Within DFT (PBEsol), KLaTi2O6 [Amm2, No. 38] ((001) biaxial strain, ε = +0.5%) is found to have a longest distance from La to its first shell of neighbours of 2.773 Å and a strain normal to the (001) plane of -0.337 %.
Within DFT (PBEsol), CdHgTe2 [P-4m2] (+2% biaxial strain in the (100) plane, other dimensions held) is found to have a lowest optical phonon at the zone centre (negative if imaginary) of 26.59 cm⁻¹.
Cd6S5Se [P3m1, No. 156] was studied in DFT (PBE), where its hole mass (harmonic mean over directions) equals 0.356 m_e.
Within GLLB-SC, Cd3HgS2Se2 [Cm, No. 8] is found to have a mean electron effective mass of 0.09 m_e.